Calculated properties

Within RPBE ΔSCF on r2SCAN+rVV10 geometries, a surface W atom (bonded to 10 W, and to C and Co of the adsorbate; level with the adsorbate-free surface's top heavy atom) beside the adsorbed product of the step CoCp(CO)2 → Co(C5H5)(CO)* + CO* on clean W(110) (coverage 0.88 × 10¹⁴ cm⁻²) (remark: its lab check passed, but had no case like this; the product may have lower forms) is found to have a W 4f7/2 binding energy (referenced to the Fermi level, calibrated to one measured line) of 31.12 eV and a binding energy offset of the tungsten 4f7/2 photoemission peak from the substrate's own peak of -0.27 eV.
Within r2SCAN+rVV10, a (11-20) slab in vacuum with 10 cation layers cleaved from bulk wurtzite GaN (space group P6_3mc) (each surface carrying 3 added H2O per 29 Å²) (remark: not checked against measurements) is found to have a mid-film polar off-centering as a proportion of bulk, measured along the bulk off-centering direction of 100 %, a mid-film cation–anion polar displacement (in-plane magnitude) of 0.641 angstrom and a magnitude of the out-of-plane cation–anion polar displacement at the film center of 0.000 angstrom.
Within r²SCAN, hexagonal close-packed zirconium (r²SCAN geometry) is found to have a vF (Fermi-surface average) of 4.85 ×10⁵ m/s.
Within CCSD(T)//ωB97X-D3(BJ), the gas-phase dissociative ionization e⁻ + SiEt2Cl2 → SiEtCl2⁺ + C2H5 + 2 e⁻ (remark: not checked against measurements) is found to have a thermodynamic threshold energy at 0 K of 11.00 eV.
one O2 molecule on free-standing nanoporous graphene (one C6 ring removed, 6 pore-edge C atoms replaced by N) (at the saddle point for passage through the sheet) was studied in r2SCAN+rVV10, where its max. harmonic vib. freq. of the guest (frozen host) equals 1666 cm-1, its harmonic wavenumber ν̃ of the 2nd highest guest mode (rigid membrane) equals 188 cm-1, its 3rd largest harmonic wavenumber from the guest-only partial Hessian (sheet fixed) equals 186 cm-1, its 4th highest harmonic frequency from the guest-only partial Hessian equals 156 cm-1 and its 5th highest harmonic frequency from the guest-only partial Hessian equals 154 cm-1.
The band of the Se-H stretch of SeH bonded to Si (one mode per cell) at the reacting site after the step H2Se(g) → SeH* + H* (at the two atoms of one dimer (bare Si and bare Si)) on otherwise Cl-covered Si(001)-2×1 (2.4 nm² cell) was studied in rev-vdW-DF2 (remark: the product may have lower forms), where its band position (harmonic approximation) equals 2268 cm-1.
the reaction iPr-dad* → 2 CH3CH(CH3)NCH* on Ni(111) (iPr-dad: 1,4-diisopropyl-1,4-diazabutadiene) was studied in RPBE//rev-vdW-DF2, where its intrinsic activation energy of the surface step, from the adsorbed reactant equals 0.44 eV and its transition-state energy referenced to the vapour-phase reactant equals 0.35 eV.
Within ωB97M-V/C-PCM//B3LYP-D4, the aqueous cleavage of the Si-O bond of Si(OH)F2-OSiH3 (a cluster model of SiO2) by water (helped by NH4⁺) (3 further explicit waters, etchant at 1 mol/L, associative path) (remark: this method missed its lab check) is found to have a free energy of activation ΔG_act (25 °C, max. rise from reactants or any prior minimum) of 57.8 kJ mol⁻¹ and a log₁₀(k_TST/s⁻¹) per bond (25 °C, [etchant] = 1 M) of 2.7.
Within B2GP-PLYP-D3(BJ)//ωB97X-D3(BJ), dissociative electron attachment to gas-phase NiHCl yielding H⁻ and NiCl (remark: not checked against measurements; spin-contaminated; an electronic state is unsure) is found to have a thermodynamic threshold energy at 0 K of 2.38 eV.
the homogeneous gas reaction in which RhCl3 oxidatively adds NH3 to afford RhH(NH2)Cl3 was studied in ωB97M-V//ωB97X-D3(BJ) (remark: this method missed its lab check on transition metals' reaction enthalpies; a ground state's spin is unsure; a species has a lower, rearranged form), where its reaction enthalpy ΔHr (298 K) equals 56.8 kJ mol⁻¹, its reaction Gibbs energy ΔrG at 100 °C and 1 bar equals 108.6 kJ mol⁻¹, its reaction Gibbs energy ΔrG at 200 °C and 1 bar equals 122.0 kJ mol⁻¹, its reaction Gibbs energy ΔrG at 300 °C and 1 bar equals 134.9 kJ mol⁻¹ and its reaction Gibbs energy ΔrG at 400 °C and 1 bar equals 147.5 kJ mol⁻¹.
Within ωB97M-V/SMD//B3LYP-D4, the hydrolysis of the Si–H bond of the silicon cluster model Si(SiH3)2F-H in water (3 additional explicit water molecules, pure water, associative mechanism) (remark: this method missed its lab check) is found to have a gas-phase ΔEel part of the activation Gibbs energy at 25 °C of 61.8 kJ mol⁻¹, an implicit-solvent correction to the activation free energy at 25 °C of -22.2 kJ mol⁻¹, a zero-point energy contribution to the Gibbs free energy of activation at 25 °C of -6.6 kJ mol⁻¹, a thermal enthalpy contribution to the Gibbs free energy of activation at 25 °C of -0.7 kJ mol⁻¹ and an activation entropy term −TΔS‡ at 25 °C of 43.4 kJ mol⁻¹.
Within ωB97M-V//ωB97X-D3(BJ), the gas-phase dissociative ionization e⁻ + PH3 → PH2⁺ + H + 2 e⁻ (remark: not checked against measurements) is found to have a thermodynamic threshold energy at 0 K of 13.18 eV.